Calculated properties

* tetragonal Hf0.5Zr0.5O2 in P42/nmc with La at 12.5% and Ti at 6.25% of the cation sites and O vacancies at 3.12% of the O sites for charge neutrality, stress-free, one quasi-random Hf13Zr13La4Ti2O62 cell: r2SCAN (remark: not checked against measurements; the tetragonal cell is distorted, and is tetragonal only on average) mean optical permittivity 4.87
* (Mg, Nb) co-doped monoclinic HfO2 (P21/c) with 6.25% Mg and 12.5% Nb on the cation sites, stress-free, one quasi-random Hf26Nb4Mg2O64 cell: r2SCAN+rVV10 (remark: not checked against measurements) mean optical permittivity 4.73
* (Sr, Mo) co-doped monoclinic HfO2 (P21/c) with 3.12% Sr and 3.12% Mo on the cation sites, stress-free, one quasi-random Hf30SrMoO64 cell: HSE06 (remark: not checked against measurements) mean optical permittivity 4.33
* monoclinic (P21/c) ZrO2 with La on 12.5% of the cation sites and W on 6.25% of the cation sites, stress-free, one quasi-random Zr26La4W2O64 cell: HSE06 (remark: not checked against measurements; the monoclinic phase is strongly distorted) mean optical permittivity 4.49
* polar orthorhombic (Pca21) HfO2 with Sr on 6.25% of the cation sites and Mo on 6.25% of the cation sites, stress-free, one quasi-random Hf28Sr2Mo2O64 cell: HSE06 (remark: not checked against measurements) mean optical permittivity 4.49
* polar orthorhombic (Pca21) ZrO2 with Sr on 3.12% of the cation sites and Nb on 6.25% of the cation sites, stress-free, one quasi-random Zr29Nb2SrO64 cell: r2SCAN (remark: not checked against measurements) mean optical permittivity 5.09
* P21/c HfO2 co-doped with 6.25% Y and 3.12% Ce on the cation sublattice, charge-compensated by vacancies on 1.56% of O sites, stress-free, one quasi-random Hf29Y2CeO63 cell: r2SCAN (remark: not checked against measurements) mean optical permittivity 4.57
* (Sr, W) co-doped monoclinic ZrO2 (P21/c) with 6.25% Sr and 6.25% W on the cation sites, stress-free, one quasi-random Zr28Sr2W2O64 cell: LDA (remark: not checked against measurements) mean optical permittivity 5.40